Computed values

| formula | functional | remark | result |
|---|---|---|---|
| Ir in place of one Ru atom in the top plane of the Ru(10-10) surface | rev-vdW-DF2 | this method missed its lab check on pure metals | reaction energy ΔE for host + Ir(s) → Ir-substituted host + Ru(s) -0.33 eV; segregation energy relative to the equivalent site 4.6 Å below the surface (negative if this site is favored) -0.10 eV |
| Sn_Si in Ti5Si3(0001) (top surface layer, Si/Ti-terminated) | r2SCAN+rVV10 on rescaled rev-vdW-DF2 geometries | the same calculation in rev-vdW-DF2 missed its lab check on pure metals; the slab may have a lower magnetic state | formation energy of substitutional Sn on the Si site (relative to bulk solid α-Sn and Si) 0.30 eV; segregation energy relative to the equivalent site 5.1 Å below the surface (negative if this site is favored) -1.20 eV |
| one Sn_Si substitutional defect at 0.6 Å depth under the h-MoSi2(10-11) surface with Si termination | RPBE on rescaled rev-vdW-DF2 geometries | the same calculation in rev-vdW-DF2 missed its lab check on pure metals | formation energy of substitutional Sn on the Si site (relative to bulk solid α-Sn and Si) -0.02 eV; segregation energy relative to the equivalent site 4.5 Å below the surface (negative if this site is favored) -2.18 eV |